Simulation summary

| crystal | case | theory | remark | out-of-plane electric field in the film (negative if it opposes the polarization) [MV/cm] |
|---|---|---|---|---|
| a shorted capacitor of tetragonal (P4mm) KNbO3 (001) between SrO-ended SrMoO3(001) electrodes | 17 cation planes thick, ending in NbO2, cubic perovskite SrMoO3 strained to fit the film, started as one domain, polarity named as it started | RPBE on r2SCAN+rVV10 geometries | not checked against measurements; the film split into two opposed domains, so its polarization and field are only means; sensitive to the k-mesh; carriers spilled into the film in r2SCAN+rVV10, so barriers and fields reflect a pinned band edge, not the interface; rough, as the potential in the film isn't linear | 0.0 |
| (001)-oriented polar orthorhombic Hf0.5Zr0.5O2 (space group Pca2_1) between short-circuited tantalum-terminated TaN(111) electrodes | 8 cation planes thick, ordered alloy, rock-salt TaN strained to fit the film, abrupt single-domain model, polarization counted from cubic fluorite, with 1/2 O added and 1/2 H added for each outermost cation at its top interface, polarized away from the top interface | LDA on r2SCAN+rVV10 geometries | not checked against measurements; an electrode reconstructed; a band edge may be pinned at the Fermi level | 7.5 |
| ferroelectric o-phase (Pca21) Hf0.5Zr0.5O2 (001) layer between two grounded Mo (110) contacts | 8 cation planes thick, ordered alloy, bcc Mo strained to fit the film, abrupt single-domain model, polarization counted from cubic fluorite, with 1/2 O added and 1/2 H added for each outermost cation at its top interface, polarized toward the top interface | PBEsol on r2SCAN+rVV10 geometries | not checked against measurements | -0.2 |
| a shorted capacitor of polar (Pca21) Hf0.5Zr0.5O2 (001) between W(110) electrodes | 8 cation planes thick, ordered alloy, at +1% biaxial strain, bcc W strained to fit the film, abrupt single-domain model, polarization counted from cubic fluorite | RPBE on r2SCAN+rVV10 geometries | not checked against measurements | 2.9 |
| FE ZrO2(001) (Pca2_1) between Co-terminated CoSi2(001) plates with no voltage across them | 8 cation planes thick, fluorite-type CoSi2 strained to fit the film, abrupt single-domain model, polarization counted from cubic fluorite | r2SCAN+rVV10 | not checked against measurements | 8.7 |
| short-circuited metal-insulator-metal stack (metal: Mo(110), insulator: wurtzite Al0.67Sc0.33N(0001)) | 8 cation planes thick, ordered alloy with zigzag chains of the rarer cation, bcc Mo strained to fit the film, abrupt single-domain model, with Sc in place of all the outermost cations at its top interface, polarized away from the top interface | PBEsol on r2SCAN+rVV10 geometries | not checked against measurements; carriers spilled into the film in r2SCAN+rVV10, so barriers and fields reflect a pinned band edge, not the interface | 10.3 |
| ferroelectric o-phase (Pca21) HfO2 (111) layer between two grounded Ru (0001) contacts | 8 cation planes thick, hcp Ru strained to fit the film, abrupt single-domain model, polarization counted from cubic fluorite | LDA on r2SCAN+rVV10 geometries | not checked against measurements | 1.0 |
| a shorted capacitor of wurtzite Al0.67Sc0.33N (0001) on Pt(111) and under W(110) | 8 cation planes thick, ordered alloy with zigzag chains of the rarer cation, fcc Pt and bcc W strained to fit the film, abrupt single-domain model, polarized toward the top interface | PBEsol on r2SCAN+rVV10 geometries | not checked against measurements; an electrode reconstructed | -1.9 |
| short-circuited metal-insulator-metal stack (metal: Pt(111), insulator: wurtzite Al0.86B0.14N(0001)) | 8 cation planes thick, ordered alloy with zigzag chains of the rarer cation, fcc Pt strained to fit the film, abrupt single-domain model | r2SCAN+rVV10 | not checked against measurements; an electrode reconstructed | -0.3 |
| a shorted capacitor of wurtzite Al0.67Sc0.33N (0001) on Pt(111) and under Zr-ended ZrN(111) | 8 cation planes thick, ordered alloy with zigzag chains of the rarer cation, fcc Pt and rock-salt ZrN strained to fit the film, abrupt single-domain model, polarized away from the top interface | LDA on r2SCAN+rVV10 geometries | not checked against measurements | 6.4 |
| wurtzite Ga0.67Sc0.33N(0001) film sandwiched between V-terminated VN(111) electrodes under short-circuit conditions | 8 cation planes thick, ordered alloy with zigzag chains of the rarer cation, rock-salt VN strained to fit the film, single domain | PBEsol on r2SCAN+rVV10 geometries | not checked against measurements; an interface reacted; rough, as the potential in the film isn't linear | 0.1 |
| short-circuited stack of SrO-terminated SrRuO3(001) bottom electrode, tetragonal P4mm PbTiO3 (001) film and Pd(001) top electrode | 17 cation planes thick, ending in TiO2, cubic perovskite SrRuO3 and fcc Pd strained to fit the film, abrupt single-domain model, polarized away from the top interface | PBEsol on r2SCAN+rVV10 geometries | not checked against measurements; carriers spilled into the film in r2SCAN+rVV10, so barriers and fields reflect a pinned band edge, not the interface | -3.5 |
| (001)-oriented polar orthorhombic HfO2 (space group Pca2_1) between short-circuited nitrogen-terminated ZrN(111) electrodes | 8 cation planes thick, rock-salt ZrN strained to fit the film, abrupt single-domain model, polarization counted from cubic fluorite | RPBE on r2SCAN+rVV10 geometries | not checked against measurements; the electrode is strained by up to 6.9%; an electrode reconstructed | 8.4 |
| a shorted capacitor of tetragonal (P4mm) PbZr0.5Ti0.5O3 (001) between TiC(001) electrodes | 16 cation planes thick, ending in (Zr,Ti)O2 below and PbO above, ordered alloy, rock-salt TiC strained to fit the film, abrupt single-domain model, polarized away from the top interface | r2SCAN+rVV10 | not checked against measurements; the electrode is strained by up to 7.7%; carriers spilled into the film in r2SCAN+rVV10, so barriers and fields reflect a pinned band edge, not the interface | -5.0 |
| ferroelectric o-phase (Pca21) Hf0.5Zr0.5O2 (001) layer between two grounded V (110) contacts | 8 cation planes thick, ordered alloy, bcc V strained to fit the film, abrupt single-domain model, polarization counted from cubic fluorite | LDA on r2SCAN+rVV10 geometries | not checked against measurements | -1.9 |
| wurtzite Al0.86B0.14N(0001) film sandwiched between Nb-terminated NbN(111) electrodes under short-circuit conditions | 8 cation planes thick, ordered alloy with zigzag chains of the rarer cation, rock-salt NbN strained to fit the film, single domain | PBEsol on r2SCAN+rVV10 geometries | not checked against measurements; an electrode reconstructed; an interface reacted | 2.3 |